{"compound": "trigonal HfTiNbN3 (11-20)", "space_group": "P3m1", "system": "film thickness 7.7 Å", "method": "PBEsol", "surface energy γ [J/m2]": 2.8}
{"compound": "MnPt3O8", "system": "atomically thin sheet", "method": "r2SCAN+rVV10", "ionization potential (IP) [eV]": 7.5}
{"compound": "monoclinic Mg2LaCo9", "space_group": "C2/m", "system": "neutral Vac_{Co} defect (12-fold site), supercell size: 36 atoms", "method": "r2SCAN", "average DOS within approximately ±0.4 eV of the Fermi level [states/eV per atom]": 0.768, "spin polarization around the Fermi energy [%]": -59.40, "cell spin magnetic moment [μ_B]": 40.69, "largest local magnetic moment (spin contribution) [μ_B]": 1.923}
{"compound": "Ta2MoSi2", "space_group": "P4/mbm", "system": "Ge substituting for Si, 1 in 12", "method": "r2SCAN", "average DOS within approximately ±0.4 eV of the Fermi level [states/eV per atom]": 0.541}
{"compound": "hexagonal Hf3GaC2", "space_group": "P63/mmc", "method": "TASK", "average DOS within approximately ±0.4 eV of the Fermi level [states/eV per atom]": 0.196}
{"compound": "monoclinic InGaTe3 (001)", "space_group": "P21/c", "system": "film thickness 22.1 Å", "method": "rMS-RPBEl", "theoretical min. direct gap [eV]": 1.076}
{"compound": "orthorhombic In3GaAs4", "space_group": "Amm2", "method": "r2SCAN", "E_f [eV atom⁻¹]": -0.3}
{"compound": "orthorhombic MnAl6", "space_group": "Cmcm", "method": "HSE06", "average DOS within approximately ±0.4 eV of the Fermi level [states/eV per atom]": 0.216}
{"compound": "orthorhombic VMo2TaS8", "space_group": "Pmm2", "system": "Nb_{Mo} defect (site 2 of 2), site fraction 1/4", "method": "HSE06", "remark": "doubtful: it includes the strain energy of another functional's geometry", "ΔE_sub [eV]": -0.6}
{"compound": "orthorhombic CsMg2Cd2As3", "space_group": "Pmmm", "system": "neutral Vac_{As} defect (4-fold site), supercell size: 32 atoms", "method": "HSE06", "theoretical largest spacing between adjacent energy levels near the Fermi level [eV]": 0.987, "theoretical gap between the highest occupied and lowest unoccupied levels [eV]": 0.000}
{"compound": "tetragonal Zr2Rh25", "space_group": "I4/mmm", "system": "middle pair", "method": "PBEsol", "remark": "doubtful", "energy change ΔE on forming the pair from isolated defects [eV]": 0.004}
{"compound": "tetragonal Cd2Hg3Zn3S8", "space_group": "P-4", "system": "Al_{Zn} defect (site 1 of 2), site fraction 1/6", "method": "LDA", "remark": "doubtful: it includes the strain energy of another functional's geometry", "ΔE_sub [eV]": -0.2}
{"compound": "CdHg4S2Se3", "space_group": "Imm2", "system": "(010) surface, 8.5 Å film", "method": "HSE06", "electron affinity (EA) [eV]": 4.5}
{"compound": "tetragonal Au4In5Sn3", "space_group": "I-42m", "system": "Hg_{In} defect (site 3 of 3), 20% Hg substitution", "method": "LDA", "average DOS within approximately ±0.4 eV of the Fermi level [states/eV per atom]": 0.333}
{"compound": "SrAuP", "system": "(100)-oriented film, slab thickness of about 8 Å, surface indexed in the ordered cell", "method": "r2SCAN", "average DOS within approximately ±0.2 eV of the Fermi level [states/eV per atom]": 0.374}
{"compound": "cubic Mg4Rh7As6", "space_group": "Im-3m", "system": "Zn_{Mg} defect, site fraction 1/8", "method": "MACE-MPA-0 (machine-learned potential)", "ΔE_sub [eV]": 1.2}